Computed values

Ti4IrRh3As4 (P-43m) by GGA-PBEsol -> mean electron effective mass 0.59 m_e
KHS (#25) by DFT-LDA -> mean electron effective mass 0.46 m_e
C10H8N6 (#4), at 1 GPa by HISS -> mean electron effective mass 3.25 m_e
Bi2Si2O7 (#12) by DFT-LDA -> mean electron effective mass 0.76 m_e